Calculated properties

1. PtAg2Cu3 (space group Pmmm): GGA-PBEsol formation energy 0.1 eV per atom
2. Mg$_2$HgSe$_3$ (space group Cc, monoclinic): MACE-MPA-0+D3(BJ) (machine-learned potential) formation energy -0.9 eV per atom
3. Ta$_2$Nb$_4$CN$_5$ (space group C2/m, monoclinic): MS-B86bl (remark: doubtful: it includes the strain energy of another functional's geometry) formation energy -0.9 eV per atom
4. MoSiC$_2$ (space group P$\bar{4}$m2, tetragonal): rSCAN (remark: doubtful: it includes the strain energy of another functional's geometry) formation energy 0.4 eV per atom
5. Sn$_2$WMoS$_8$ (space group P$\bar{6}$m2, hexagonal): MS2 (remark: doubtful: it includes the strain energy of another functional's geometry) formation energy -0.4 eV per atom
6. MgIrNiGa (space group F-43m): r²SCAN formation energy -0.4 eV per atom
7. chalcopyrite copper aluminum diselenide (space group I$\bar{4}$2d, tetragonal): GGA-PBEsol formation energy -0.6 eV per atom
8. Sc$_2$CuS$_2$Te$_2$O$_{14}$ (space group P$\bar{1}$, triclinic): optPBE-vdW (remark: doubtful: it includes the strain energy of another functional's geometry) formation energy -1.9 eV per atom
9. CuSnBiSe3 (space group P21/m): r²SCAN formation energy -0.3 eV per atom
10. SrCoAsO$_6$ (space group P312, trigonal): GAM (remark: doubtful: it includes the strain energy of another functional's geometry) formation energy -1.2 eV per atom
11. β-zinc pyrovanadate (space group C2/m, monoclinic): LDA formation energy -2.3 eV per atom
12. Hf$_3$Zr$_2$TaN$_6$ (space group P3m1, trigonal): r2SCAN+rVV10 (remark: doubtful: it includes the strain energy of another functional's geometry) formation energy -1.9 eV per atom
13. W$_2$Mo$_3$S$_2$Se$_8$ (space group Cm, monoclinic), freestanding sheet, 1 layer: rVV10 formation energy -0.5 eV per atom
14. TiSnTe$_4$ (space group Cmc2$_1$, orthorhombic): HSE (remark: doubtful: it includes the strain energy of another functional's geometry) formation energy -0.5 eV per atom
15. Pb$_3$ZrTi$_2$O$_9$ (space group Pm, monoclinic): r²SCAN formation energy -2.6 eV per atom
16. Be$_2$SnGeP$_4$ (space group I$\bar{4}$, tetragonal): HSE formation energy -0.3 eV per atom
17. HfVCo2Si2 (space group Pmn21): r²SCAN formation energy -0.7 eV per atom
18. Sc$_4$As$_3$Te (space group P6$_3$/mmc, hexagonal): optPBE-vdW (remark: doubtful: it includes the strain energy of another functional's geometry) formation energy -1.4 eV per atom
19. MgTaIr$_2$ (space group P4/mmm, tetragonal): vdW-DF3-opt1 (remark: doubtful: it includes the strain energy of another functional's geometry) formation energy -0.6 eV per atom
20. Gd3Pd3CdSn2 (space group Amm2): BEEF-vdW (remark: doubtful: it includes the strain energy of another functional's geometry) formation energy -0.8 eV per atom
21. Cs$_4$Ga$_2$H$_8$ClF (space group I4/mmm, tetragonal): vdW-DF3-opt1 formation energy -0.6 eV per atom
22. Ga$_5$N$_3$Se$_2$S (space group Pmm2, orthorhombic): PET-OMAD-S (machine-learned potential) formation energy -0.5 eV per atom
23. Tl$_2$TeCl$_4$Br$_2$ (space group I4/m, tetragonal): GGA-PBEsol formation energy -0.8 eV per atom
24. In$_2$Al$_5$GaSe$_4$S$_4$ (space group Cm, monoclinic): TM (remark: doubtful: it includes the strain energy of another functional's geometry) formation energy -0.7 eV per atom
25. Be$_4$SeO$_7$ (space group R3, rhombohedral): MS2 (remark: doubtful: it includes the strain energy of another functional's geometry) formation energy -1.2 eV per atom
26. Ag7AuAl2Sb (space group Cm): r²SCAN formation energy 0.0 eV per atom
27. Y$_5$Sc$_3$C$_2$N$_2$S$_4$ (space group Cm, monoclinic): GGA-PBEsol formation energy -1.7 eV per atom
28. Mn4Fe2Pd2CoNi3 (space group I4mm): SevenNet-l3i5 (machine-learned potential) formation energy -0.1 eV per atom
29. Ba3In2O4S2 (space group I4/mmm): HSE formation energy -2.0 eV per atom
30. RbPt$_2$Se$_2$S (space group C2/m, monoclinic): HSE formation energy -0.8 eV per atom
31. Ba$_2$Ag (space group P$\bar{3}$m1, trigonal): r²SCAN formation energy -0.1 eV per atom
32. LiMoOsAl (space group F$\bar{4}$3m, cubic): optB86b-vdW (remark: doubtful: it includes the strain energy of another functional's geometry) formation energy -0.3 eV per atom